Computed values

monoclinic HfO2 (space group P21/c), point defect Hf_i, spin state with total moment 0 μB for defect charge +2 and 1 μB for defect charge +1
functional: DD-r2SCAN + one-dimensional multiphonon theory with HSE06 coupling
remark: a lower electronic state was found; from an extrapolated curve; near or past the s-wave limit, so it only shows fast capture; such values missed their lab check badly, and real capture can be far faster
direct multiphonon capture cross-section at 300 K (electron capture at charge +2): 2.9e-16 cm²